Computed values

crystal; functional; smallest cross-interface atomic separation [Å]
Bi2In4S9(001) (P21/m) on a BiAlO3(11-20) (R3c) substrate; r2SCAN+rVV10; 2.14